DFT results

| compound | symmetry | case | theory | remark | result |
|---|---|---|---|---|---|
| sapphire (Al$_2$O$_3$) | - | Ga$_{Al}$-Hf$_{Al}$ pair, charge +1, atom: Ga with 6 O at 1.88 to 2.11 Å, part of the defect | r2SCAN ΔSCF | such values missed their lab check, which had only other elements | Ga 2p BE shift referenced to the gallium-on-aluminum defect with charge 0 0.59 eV; initial-state contribution to the Ga 2p core-level shift relative to substitutional Ga on the Al site in charge state 0 0.64 eV; final-state relaxation contribution to the Ga 2p BE shift (reference: Ga on the Al sublattice at charge 0) -0.05 eV |
| amorphous In-Ga-Zn oxide (In:Ga:Zn = 1:4:1) | - | Ga atom (with a share of the trapped electrons; neighbours O at 1.83, 1.88 and 1.94 Å; nearest metal Zn at 2.40 Å; 1.74 Å from the defect) at an O vacancy (charge 0; the missing O was bonded to 1 Ga and 2 Zn; nearest metals Zn at 1.5 Å, Ga at 1.7 Å, Zn at 1.9 Å, Ga at 3.2 Å and In at 3.6 Å) | LAK ΔSCF on r2SCAN geometries | not checked against measurements; a learned potential made the glass; includes a lasting rearrangement of the glass | Ga 2p chemical shift in binding energy, referenced to the average of all Ga sites in the defect-free film -0.53 eV |
| In-Ga-Zn oxide (amorphous, 3:2:1 metal atomic ratio) | - | Ga atom (neighbours O at 1.81, 1.85 and 1.93 Å; H at 1.66 Å; nearest metal In at 3.16 Å; 1.66 Å from the defect) at an O vacancy holding one H (charge +1; as H on metal; the missing O was bonded to 2 In, 1 Ga and 1 Zn; nearest metals Ga at 1.9 Å, Zn at 2.1 Å, In at 2.3 Å, In at 2.7 Å and In at 3.2 Å) | LAK ΔSCF on r2SCAN geometries | not checked against measurements; a learned potential made the glass; without the cell's charged background, about 0.2 eV higher per unit of positive charge | Ga 2p chemical shift in binding energy, referenced to the average of all Ga sites in the defect-free film 0.24 eV |
| amorphous Ga-Zn oxide (Ga:Zn = 1:1) | - | Ga atom (with a share of the trapped electrons; neighbours O at 1.86, 1.91 and 1.91 Å; nearest metal Zn at 2.57 Å; 1.55 Å from the defect) at an O vacancy (charge 0; the missing O was bonded to 1 Ga and 2 Zn; nearest metals Ga at 1.5 Å, Zn at 1.6 Å, Zn at 1.7 Å, Zn at 3.5 Å and Zn at 3.6 Å) | LAK ΔSCF on r2SCAN geometries | not checked against measurements; a learned potential made the glass | Ga 2p chemical shift in binding energy, referenced to the average of all Ga sites in the defect-free film -0.13 eV |
| HfZrO$_4$ | Pc | C$_{O}$-Ga$_{Hf}$ pair, polar orthorhombic phase, Hf and Zr in alternate (001) planes, charge +1, on the O site with 2 Hf at 2.12 to 2.24 Å and 2 Zr at 2.15 to 2.26 Å, atom: Ga with 4 O at 1.86 to 2.05 Å and 1 C at 1.93 Å, part of the defect | PBEsol ΔSCF on r2SCAN geometries | such values missed their lab check, which had only other elements | Ga 2p BE shift referenced to the gallium-on-hafnium defect with charge -1 -0.34 eV |
| epitaxial Al$_{0.25}$Ga$_{0.75}$N on GaN(0001) with no misfit strain relaxation | - | Ga atom (bonded to 3 N at 1.97 to 2.08 Å and 1 Ga at 2.67 Å; 1.8 Å from the defect's centre; 3.5 Å into the GaN from the interface at the Ga face (0001) of GaN) at an N vacancy (charge -1; 4.2 Å into the GaN from the interface at the Ga face (0001) of GaN) in a stack | HSE06 ΔSCF | atoms' shifts narrowly missed their lab check; one small model of the interface; the alloy is an ordered stand-in | ΔBE (Ga 2p, same atom, with defect minus without) -0.86 eV |
| amorphous Ga-Zn-O with Ga:Zn = 1:2 | - | Ga atom (neighbours O at 1.84, 1.86 and 1.89 Å; H at 1.56 Å; nearest metal Zn at 2.77 Å; 1.56 Å from the defect) at an O vacancy with one H 3.8 Å away (charge -1; as H on metal; the missing O was bonded to 2 Ga and 1 Zn; the metals nearest to the vacant site are Zn at 1.7 Å, Ga at 1.8 Å, Zn at 2.1 Å, Zn at 2.4 Å and Zn at 2.8 Å) | LAK ΔSCF on r2SCAN geometries | not checked against measurements; a learned potential made the glass; metals trap two of the electrons, and in HSE06 such forms are almost never as stable as charge +1; without the cell's charged background, about 0.2 eV higher per unit of positive charge | Ga 2p chemical shift in binding energy, referenced to the average of all Ga sites in the defect-free film -0.39 eV |
| amorphous Ga-Zn oxide (Ga:Zn = 5:1) | - | Ga atom (with a share of the trapped electrons; neighbours O at 1.84, 1.89 and 1.92 Å; nearest metal Ga at 2.38 Å; 2.28 Å from the defect) at interstitial H (charge -1; as a hydroxyl; nearest metals Ga at 2.3 Å, Ga at 2.4 Å, Ga at 2.6 Å, Ga at 2.7 Å and Zn at 3.1 Å) | LAK ΔSCF on r2SCAN geometries | not checked against measurements; a learned potential made the glass; metals trap two of the electrons; without the cell's charged background, about 0.2 eV higher per unit of positive charge | Ga 2p chemical shift in binding energy, referenced to the average of all Ga sites in the defect-free film -0.72 eV |
| 4H-SiC | - | gallium substituting for silicon complexed with vanadium substituting for silicon, 4H polytype, charge 0, on the Si site with 4 C at 1.89 to 1.90 Å and the Si site with 4 C at 1.88 to 1.89 Å, atom: Ga with 4 C at 1.98 to 2.05 Å, part of the defect | HSE06 ΔSCF on r2SCAN geometries | such values missed their lab check, which had only other elements | Ga 2p BE shift referenced to the gallium-on-silicon defect with charge -1 0.61 eV |
| amorphous In-Ga-O with In:Ga = 2:1 | - | Ga atom (neighbours O at 1.95, 1.95, 1.97, 1.97 and 2.08 Å; H at 1.74 Å; nearest metal In at 2.78 Å; 1.74 Å from the defect) at an O vacancy holding one H (charge -1; as H on metal; the missing O was bonded to 2 In and 1 Ga; nearest metals Ga at 1.8 Å, In at 2.0 Å, In at 2.4 Å, In at 3.4 Å and In at 3.5 Å) | HSE06 ΔSCF on r2SCAN geometries | not checked against measurements; a learned potential made the glass; it may ionize in a larger cell; metals trap two of the electrons, and in HSE06 such forms are almost never as stable as charge +1; includes a lasting rearrangement of the glass; without the cell's charged background, about 0.2 eV higher per unit of positive charge | Ga 2p chemical shift in binding energy, referenced to the average of all Ga sites in the defect-free film -0.31 eV |
| amorphous In-Ga-O with In:Ga = 3:1 | - | Ga atom (with a share of the trapped electrons; neighbours O at 1.89, 1.91, 2.05 and 2.10 Å; nearest metal In at 3.05 Å; 1.62 Å from the defect) at an O vacancy (charge 0; the missing O was bonded to 3 In and 1 Ga; nearest metals Ga at 1.6 Å, In at 2.0 Å, In at 2.3 Å, In at 2.7 Å and Ga at 3.4 Å) | LAK ΔSCF on r2SCAN geometries | not checked against measurements; a learned potential made the glass; it may ionize in a larger cell | Ga 2p chemical shift in binding energy, referenced to the average of all Ga sites in the defect-free film -0.60 eV |
| amorphous InGaZnO$_4$ with an amorphous SiO$_2$ overlayer | - | Ga atom (bonded to 4 O at 1.80 to 1.88 Å; bonded to the added O; 2.9 Å into the amorphous InGaZnO4 from the interface) at interstitial O (charge 0; 1.7 Å into the amorphous InGaZnO4 from the interface) in a stack | PBEsol ΔSCF on HSE06 geometries | atoms' shifts narrowly missed their lab check; one small model of the interface | ΔBE (Ga 2p, same atom, with defect minus without) -0.05 eV; ΔE$_B$^initial(Ga 2p) vs. the same atom without the defect -0.06 eV; screening part of the defect-induced Ga 2p core-level shift (same atom, with vs. without the defect) 0.01 eV |
| wurtzite AlN | P63mc | Ga on Al's site next to a vacancy of Al, charge -3, atom: Ga with 4 N at 1.85 to 2.00 Å, part of the defect | PBEsol ΔSCF on r2SCAN geometries | such values missed their lab check, which had only other elements | Ga 2p BE shift referenced to the gallium-on-aluminum defect with charge 0 -1.64 eV |
| In-Ga-Zn oxide (amorphous, 10:1:1 metal atomic ratio) | - | Ga atom (neighbours O at 1.85, 1.85, 2.03 and 2.12 Å; H at 1.66 Å; nearest metal In at 3.04 Å; 1.66 Å from the defect) at an O vacancy holding two H (charge +2; as one H on metal and a hydroxyl; the missing O was bonded to 3 In and 1 Ga; nearest metals Ga at 1.8 Å, In at 2.2 Å, In at 2.5 Å, In at 2.8 Å and In at 3.6 Å) | r2SCAN ΔSCF | not checked against measurements; a learned potential made the glass; includes a lasting rearrangement of the glass; without the cell's charged background, about 0.2 eV higher per unit of positive charge | Ga 2p chemical shift in binding energy, referenced to the average of all Ga sites in the defect-free film 0.10 eV |
| Ga$_2$O$_3$ with an amorphous structure | - | Ga atom (neighbours O at 1.87, 1.93, 1.93, 1.95 and 1.97 Å; nearest metal Ga at 2.86 Å), defect-free quenched configuration #8 | HSE06 ΔSCF on r2SCAN geometries | not checked against measurements; a learned potential made the glass | Ga 2p chemical shift in binding energy, referenced to the average of all Ga sites in the defect-free film -0.12 eV |
| zinc-blende GaAs | F-43m | S on As's site next to Si on Ga's site, charge 0, atom: Ga with 1 S at 2.35 Å and 3 As at 2.43 to 2.45 Å, 2.3 Å from the defect | PBEsol ΔSCF on r2SCAN geometries | such values missed their lab check, which had only other elements; one k-point can split like atoms by about 0.3 eV | Ga 2p XPS chemical shift relative to the defect-free host 0.20 eV |